Computed values

According to DFT (r2SCAN), Al5Hf2Ni3 (Fm-3m) has a bulk modulus B of 143 GPa.
According to DFT (r2SCAN), Lu12O28OsTa3 (C2) has a bulk modulus B of 161 GPa.
According to DFT (r2SCAN), chalcopyrite GeMgP2 has a bulk modulus B of 71 GPa.
According to DFT (r2SCAN), AsGeMo (C2/m) has a bulk modulus B of 146 GPa.